Task: estimate the GGA-PBEsol result for K2Li4SbAs (Pmm2) (+1.5% biaxial strain in the (001) plane).
Answer: median energy of the optical transitions 3.348 eV, energy relative to the unstrained cell 1.520 meV/atom and mean in-plane stress, positive in tension 0.702 GPa

Q: What does r²SCAN+D3(BJ) give for downeyite (selenious anhydride) (-3.6% uniaxial strain along [100], other dimensions held)?
A: The median energy of the optical transitions is 7.227 eV, the energy relative to the unstrained cell is 3.260 meV/atom and the uniaxial stress, positive in tension is -1.557 GPa.

Q: What does TASK give for AgAlTiSe<sub>4</sub> (I-4)?
A: The median energy of the optical transitions is 4.533 eV.

Q: What does TASK give for MoS<sub>2</sub> (moly disulfide) (P-6m2)?
A: The median energy of the optical transitions is 4.423 eV.